Crystal	Method	Remark	Result
P21/m Ta2Se3(10-1)/Immm RbO(001)	r2SCAN+rVV10	-	shortest film–substrate distance 3.35 Å; dipole potential step across the interface 3.30 eV
amorphous Ti0.7Ta0.3O2.15 on GaN	r2SCAN with hybrid band edges	a learned potential made the glass; this method failed a lab check: barrier for electrons	electron tunneling barrier 0.698 eV
film of TiN(001) on Y2Si2O7(110)	r2SCAN+rVV10	this method failed a lab check: a work of adhesion's change between two substrates	work of separation 1.15 J/m^2; min(W_sep, 2γ_metal) 1.15 J/m^2; contact angle (CA) 111 deg
P63mc Ru7B3(0001)/P63/mmc SrIn2P2(0001)	r2SCAN+rVV10 with HSE06 band edges	this method failed a lab check: a barrier's change between two metals on one substrate	n-type barrier height 0.64 eV; p-type barrier height 0.36 eV